DFT results

Crystal & System & Functional & Remark & ⁷¹Ga quadrupolar coupling constant C_Q [MHz] \\
\hline
amorphous InGaZnO4 & Ga atom (bonded to 4 O at 1.80 to 1.89 Å) (the lower in coupling of 2 such), defect-free, quenched sample 7 & LAK on r2SCAN geometries & such values missed their lab check; a learned potential made the glass & -26.2 \\